Q: What does r²SCAN+rVV10 give for polar orthorhombic (Pca21) Hf0.5Zr0.5O2 with Ca on 3.12% of the cation sites and compensating vacancies on 1.56% of the O sites ((001) film at 0% biaxial strain, one quasi-random Zr16Hf15CaO63 cell, single domain, axis 1 the long one and 3 along the polarization as counted from fluorite) (remark: not checked against measurements)?
A: The C44 is 88 GPa, the C55 is 85 GPa and the C66 is 121 GPa.

Q: What does r²SCAN+rVV10 give for Pca2₁ ZrO2 with 12.5% La on cation sites, compensated by vacancies on 3.12% of O sites ((001) film, +2% biaxial strain, Zr28La4O62 SQS cell, single domain, axis 1 = long axis, axis 3 ∥ P (fluorite reference)) (remark: not checked against measurements; the polar phase is strongly distorted)?
A: The C44 is 60 GPa, the C55 is 42 GPa and the C66 is 60 GPa.

Task: estimate the PBEsol result for Y–Ti co-doped polar o-phase HfO2 (Pca2_1) with Y on 6.25% and Ti on 3.12% of cation sites, compensated by vacancies on 1.56% of O sites (σ = 0, Hf29Y2TiO63 SQS (one configuration), monodomain, direction 1 = longest axis, direction 3 = +P defined from the fluorite structure) (remark: not checked against measurements).
Answer: C44 82 GPa, C55 79 GPa and C66 117 GPa

Q: What does r²SCAN give for Pca2₁ Hf0.5Zr0.5O2 with 3.12% Sr on cation sites, compensated by vacancies on 1.56% of O sites ((111) film, -1% biaxial strain, Zr16Hf15SrO63 SQS cell, single domain, axis 1 = long axis, axis 3 ∥ P (fluorite reference)) (remark: not checked against measurements)?
A: The C44 is 89 GPa, the C55 is 86 GPa and the C66 is 120 GPa.

Q: What does LDA give for Si-doped polar orthorhombic ZrO2 (Pca2₁) with Si on 6.25% of cation sites ((001) film, -1% biaxial strain, Zr30Si2O64 SQS cell, single domain, axis 1 = long axis, axis 3 ∥ P (fluorite reference)) (remark: not checked against measurements)?
A: The C44 is 71 GPa, the C55 is 49 GPa and the C66 is 101 GPa.

Q: What does r²SCAN give for polar orthorhombic (Pca21) Hf0.5Zr0.5O2 with La on 6.25% of the cation sites and Ta on 6.25% of the cation sites ((001) film at 0% biaxial strain, one quasi-random Hf14Zr14La2Ta2O64 cell, single domain, axis 1 the long one and 3 along the polarization as counted from fluorite) (remark: not checked against measurements)?
A: The C44 is 85 GPa, the C55 is 77 GPa and the C66 is 116 GPa.

Task: estimate the PBEsol result for Pca2₁ HfO2 with 6.25% Bi on cation sites, compensated by vacancies on 1.56% of O sites (σ = 0, Hf30Bi2O63 SQS (one configuration), monodomain, direction 1 = longest axis, direction 3 = +P defined from the fluorite structure) (remark: not checked against measurements).
Answer: C44 85 GPa, C55 81 GPa and C66 116 GPa

Task: estimate the LDA result for Pca2₁ Hf0.5Zr0.5O2 with 6.25% Sc on cation sites, compensated by vacancies on 1.56% of O sites ((111) film, -3% biaxial strain, Hf15Zr15Sc2O63 SQS cell, single domain, axis 1 = long axis, axis 3 ∥ P (fluorite reference)) (remark: not checked against measurements).
Answer: C44 85 GPa, C55 95 GPa and C66 131 GPa

Task: estimate the HSE06 result for polar orthorhombic (Pca21) Hf0.5Zr0.5O2 with Sr on 3.12% of the cation sites and compensating vacancies on 1.56% of the O sites (stress-free, one quasi-random Zr16Hf15SrO63 cell, single domain, axis 1 the long one and 3 along the polarization as counted from fluorite) (remark: not checked against measurements).
Answer: C44 90 GPa, C55 79 GPa and C66 115 GPa

Q: What does r²SCAN give for Pca2_1 HfO2:Al with 6.25% Al on the cation sublattice and 1.56% compensating plus 1.56% uncompensated V_O on the O sublattice (σ = 0, Hf30Al2O62 SQS (one configuration), monodomain, direction 1 = longest axis, direction 3 = +P defined from the fluorite structure) (remark: not checked against measurements)?
A: The C44 is 77 GPa, the C55 is 61 GPa and the C66 is 109 GPa.

Task: estimate the LDA result for polar orthorhombic (Pca21) HfO2 with La on 12.5% of the cation sites and compensating vacancies on 3.12% of the O sites, with the dopants clustered on neighbouring sites (stress-free, Hf28La4O62 cell, single domain, axis 1 the long one and 3 along the polarization as counted from fluorite) (remark: not checked against measurements; the polar phase is strongly distorted).
Answer: C44 40 GPa, C55 65 GPa and C66 95 GPa

Q: What does PBEsol give for polar orthorhombic (Pca21) ZrO2 with Y on 12.5% of the cation sites and Ta on 12.5% of the cation sites (stress-free, one quasi-random Zr24Y4Ta4O64 cell, single domain, axis 1 the long one and 3 along the polarization as counted from fluorite) (remark: not checked against measurements)?
A: The C44 is 78 GPa, the C55 is 78 GPa and the C66 is 114 GPa.

Task: estimate the PBEsol result for Pca2₁ Hf0.5Zr0.5O2 with 6.25% Cd on cation sites, compensated by vacancies on 3.12% of O sites (σ = 0, Hf15Zr15Cd2O62 SQS (one configuration), monodomain, direction 1 = longest axis, direction 3 = +P defined from the fluorite structure) (remark: not checked against measurements).
Answer: C44 75 GPa, C55 74 GPa and C66 104 GPa

Task: estimate the PBEsol result for Pca2₁ HfO2 with 12.5% Sc on cation sites, compensated by vacancies on 3.12% of O sites ((111) film, 0% biaxial strain, Hf28Sc4O62 SQS cell, single domain, axis 1 = long axis, axis 3 ∥ P (fluorite reference)) (remark: not checked against measurements).
Answer: C44 75 GPa, C55 73 GPa and C66 107 GPa

Q: What does r²SCAN give for polar orthorhombic (Pca21) Hf0.5Zr0.5O2 with Ce on 12.5% of the cation sites (stress-free, one quasi-random Hf14Zr14Ce4O64 cell, single domain, axis 1 the long one and 3 along the polarization as counted from fluorite) (remark: not checked against measurements)?
A: The C44 is 84 GPa, the C55 is 77 GPa and the C66 is 112 GPa.

Q: What does PBEsol give for Ti-doped polar orthorhombic HfO2 (Pca2₁) with Ti on 6.25% of cation sites ((111) film, -2% biaxial strain, Hf30Ti2O64 SQS cell, single domain, axis 1 = long axis, axis 3 ∥ P (fluorite reference)) (remark: not checked against measurements)?
A: The C44 is 92 GPa, the C55 is 100 GPa and the C66 is 141 GPa.

Q: What does r²SCAN give for Al–Ce co-doped polar o-phase ZrO2 (Pca2_1) with Al on 6.25% and Ce on 3.12% of cation sites, compensated by vacancies on 1.56% of O sites (σ = 0, Zr29Al2CeO63 SQS (one configuration), monodomain, direction 1 = longest axis, direction 3 = +P defined from the fluorite structure) (remark: not checked against measurements)?
A: The C44 is 76 GPa, the C55 is 58 GPa and the C66 is 97 GPa.

Task: estimate the r²SCAN result for Ce-doped polar orthorhombic ZrO2 (Pca2₁) with Ce on 6.25% of cation sites ((111) film, -1% biaxial strain, Zr30Ce2O64 SQS cell, single domain, axis 1 = long axis, axis 3 ∥ P (fluorite reference)) (remark: not checked against measurements).
Answer: C44 84 GPa, C55 83 GPa and C66 119 GPa

Q: What does PBEsol give for o-HfO2 (Pca21) with 6.25 cation % Y filled layer by layer into adjacent cation planes stacked along [001] and compensating vacancies at 1.56% of the O positions (σ = 0, Hf30Y2O63 simulation cell, monodomain, direction 1 = longest axis, direction 3 = +P defined from the fluorite structure) (remark: not checked against measurements)?
A: The C44 is 84 GPa, the C55 is 83 GPa and the C66 is 121 GPa.

Task: estimate the r²SCAN result for polar orthorhombic (space group No. 29) Hf0.5Zr0.5O2 with Sn on 6.25% of cation sites and uncompensated V_O on 3.12% of the O sublattice (σ = 0, Hf15Zr15Sn2O62 SQS (one configuration), monodomain, direction 1 = longest axis, direction 3 = +P defined from the fluorite structure) (remark: not checked against measurements).
Answer: C44 82 GPa, C55 79 GPa and C66 106 GPa

Task: estimate the LDA result for polar orthorhombic (Pca21) HfO2 with Y on 12.5% of the cation sites and compensating vacancies on 3.12% of the O sites, with the dopants filling adjacent cation planes in turn, normal to the polar phase's a axis (stress-free, Hf28Y4O62 cell, single domain, axis 1 the long one and 3 along the polarization as counted from fluorite) (remark: not checked against measurements).
Answer: C44 75 GPa, C55 75 GPa and C66 104 GPa

Task: estimate the HSE06 result for polar orthorhombic (Pca21) Hf0.5Zr0.5O2 with V on 12.5% of the cation sites and N on 6.25% of the anion sites (σ = 0, Hf14Zr14V4O60N4 SQS (one configuration), monodomain, direction 1 = longest axis, direction 3 = +P defined from the fluorite structure) (remark: not checked against measurements; the polar phase is strongly distorted).
Answer: C44 77 GPa, C55 30 GPa and C66 82 GPa

Task: estimate the HSE06 result for polar orthorhombic HfO2 (space group Pca2_1) with 6.25% of the cations replaced by In and 6.25% by Ta (σ = 0, Hf28In2Ta2O64 SQS (one configuration), monodomain, direction 1 = longest axis, direction 3 = +P defined from the fluorite structure) (remark: not checked against measurements).
Answer: C44 97 GPa, C55 86 GPa and C66 129 GPa

Q: What does PBEsol give for polar orthorhombic ZrO2 (space group Pca2_1) with 6.25% of the cations replaced by Sc and 6.25% by V (σ = 0, Zr28Sc2V2O64 SQS (one configuration), monodomain, direction 1 = longest axis, direction 3 = +P defined from the fluorite structure) (remark: not checked against measurements)?
A: The C44 is 67 GPa, the C55 is 54 GPa and the C66 is 86 GPa.